Calculated properties

1. La2Ni4InSi3 (P-4m2, No. 115): MACE-MPA-0 (machine-learned potential) (remark: without LO-TO splitting) ω_max(Γ) 293 1/cm
2. half-Heusler YNiBi, (001) in-plane biaxial strain of +2%: r²SCAN (remark: without LO-TO splitting) ω_max(Γ) 177 1/cm
3. Rh7Al (Fm-3m, No. 225): PET-MAD-S 1.6 (machine-learned potential) (remark: without LO-TO splitting) ω_max(Γ) 276 1/cm
4. Pd4Ag3Al (I4/mmm, No. 139): MACE-MPA-0 (machine-learned potential) (remark: without LO-TO splitting) ω_max(Γ) 209 1/cm
5. TiV2Fe (Immm): MACE-MPA-0 (machine-learned potential) (remark: without LO-TO splitting) ω_max(Γ) 264 1/cm
6. NbWMoCo5 (Amm2, No. 38): PBEsol (remark: without LO-TO splitting) ω_max(Γ) 281 1/cm
7. AgAuNiSn (P3m1, No. 156): HSEsol (remark: without LO-TO splitting) ω_max(Γ) 252 1/cm
8. Rb2NiH4 (I4/mmm, No. 139): PET-OMat-S (machine-learned potential) (remark: without LO-TO splitting) ω_max(Γ) 1774 1/cm